Sr$_2$(PO$_4$)I (No. 14) by r2SCAN → density ρ 4.13 g/cm3, energy relative to the most stable decomposition products -25 meV atom⁻¹, crystal binding energy relative to isolated atoms 5.41 eV/atom
La$_2$NiPt (No. 38) by r2SCAN → density ρ 9.13 g/cm3, energy relative to the most stable decomposition products 8 meV atom⁻¹, crystal binding energy relative to isolated atoms 5.31 eV/atom, N(E$_F$) 0.76 per eV per atom
Mg$_8$FeIr$_7$F$_{48}$ (No. 148) by r2SCAN → density ρ 5.22 g/cm3, energy relative to the most stable decomposition products 7 meV atom⁻¹, crystal binding energy relative to isolated atoms 4.26 eV/atom, N(E$_F$) 0.34 per eV per atom
Y$_2$Si$_4$CN$_6$ (No. 14) by r2SCAN → density ρ 4.23 g/cm3, energy relative to the most stable decomposition products -35 meV atom⁻¹, crystal binding energy relative to isolated atoms 6.28 eV/atom [measured: density = 4.23 g/cm³ (X-ray density)]
HgZn3S4 (P-43m) by r²SCAN+rVV10 → density ρ 5.25 g/cm3, energy relative to the most stable decomposition products 27 meV atom⁻¹, crystal binding energy relative to isolated atoms 3.03 eV/atom
TmCo2Si2 (#139) by r2SCAN → density ρ 8.11 g/cm3, energy relative to the most stable decomposition products -93 meV atom⁻¹, N(E$_F$) 0.40 per eV per atom
LaCu3Cr4O12 (Im-3) by r²SCAN+U → density ρ 6.18 g/cm3, energy relative to the most stable decomposition products 19 meV atom⁻¹
Y3SbTe2 (I4/mmm) by r²SCAN+rVV10 → density ρ 6.11 g/cm3, energy relative to the most stable decomposition products 9 meV atom⁻¹, crystal binding energy relative to isolated atoms 5.01 eV/atom, N(E$_F$) 0.43 per eV per atom
Zr6AlAs2 (P-62m) by r2SCAN → density ρ 6.56 g/cm3, energy relative to the most stable decomposition products 31 meV atom⁻¹, crystal binding energy relative to isolated atoms 5.66 eV/atom, N(E$_F$) 0.26 per eV per atom
luzonite-type InGa$_3$As$_4$ by r2SCAN → density ρ 5.36 g/cm3, energy relative to the most stable decomposition products 20 meV atom⁻¹, crystal binding energy relative to isolated atoms 3.22 eV/atom
wolframite InTaO4 (P2/c) by r2SCAN → density ρ 8.22 g/cm3, energy relative to the most stable decomposition products -59 meV atom⁻¹, crystal binding energy relative to isolated atoms 6.22 eV/atom
BaMn$_2$As$_2$ (barium manganese arsenide) (No. 139) by r2SCAN → density ρ 5.64 g/cm3, energy relative to the most stable decomposition products -183 meV atom⁻¹, crystal binding energy relative to isolated atoms 3.84 eV/atom
TiTa$_6$Re$_5$ (No. 123) by r²SCAN+rVV10 → density ρ 17.70 g/cm3, energy relative to the most stable decomposition products -1 meV atom⁻¹, crystal binding energy relative to isolated atoms 8.38 eV/atom, N(E$_F$) 0.29 per eV per atom
Tb6PdSe5 (C2/m) by r2SCAN → density ρ 8.31 g/cm3, energy relative to the most stable decomposition products -21 meV atom⁻¹, N(E$_F$) 0.29 per eV per atom
Au$_2$Ga (No. 36) by PBEsol → density ρ 15.31 g/cm3, energy relative to the most stable decomposition products -5 meV atom⁻¹, N(E$_F$) 0.16 per eV per atom
Ti$_4$ZnGa$_{11}$ (No. 99) by r2SCAN → density ρ 6.94 g/cm3, energy relative to the most stable decomposition products 16 meV atom⁻¹, crystal binding energy relative to isolated atoms 3.60 eV/atom, N(E$_F$) 0.27 per eV per atom
CdIn$_2$Te$_4$ (cadmium indium telluride) (No. 166), spin-restricted by r²SCAN+rVV10 → density ρ 6.77 g/cm3, crystal binding energy relative to isolated atoms 2.75 eV/atom, N(E$_F$) 0.247 per eV per atom [measured: CdIn2Te4 (defect chalcopyrite, I-4): density = 5.9 g/cm³]
Ag$_2$HgSiTe$_2$Se$_2$ (No. 5) by r²SCAN+rVV10 → density ρ 6.45 g/cm3, energy relative to the most stable decomposition products 67 meV atom⁻¹, crystal binding energy relative to isolated atoms 2.98 eV/atom
FeTiTe (No. 216) by r2SCAN → density ρ 7.70 g/cm3, energy relative to the most stable decomposition products 150 meV atom⁻¹, crystal binding energy relative to isolated atoms 4.28 eV/atom
CaSbO$_3$ (No. 14) by r2SCAN → density ρ 5.24 g/cm3, energy relative to the most stable decomposition products 140 meV atom⁻¹, crystal binding energy relative to isolated atoms 4.83 eV/atom
monoclinic yttrium nickelate by r²SCAN+U → density ρ 6.13 g/cm3, energy relative to the most stable decomposition products -18 meV atom⁻¹
α-CsSO2F (Pnma) by r²SCAN+rVV10 → density ρ 3.56 g/cm3, energy relative to the most stable decomposition products 50 meV atom⁻¹, crystal binding energy relative to isolated atoms 4.03 eV/atom
Sr$_2$GaO$_3$Br (No. 129) by r2SCAN → density ρ 5.19 g/cm3, energy relative to the most stable decomposition products 3 meV atom⁻¹, crystal binding energy relative to isolated atoms 4.96 eV/atom
AlTaO$_4$ (aluminium tantalate) (No. 13) by r2SCAN → density ρ 7.50 g/cm3, energy relative to the most stable decomposition products 9 meV atom⁻¹, crystal binding energy relative to isolated atoms 7.02 eV/atom [measured: AlTaO4 (alumotantite, Pbcn): density = 7.47 g/cm³]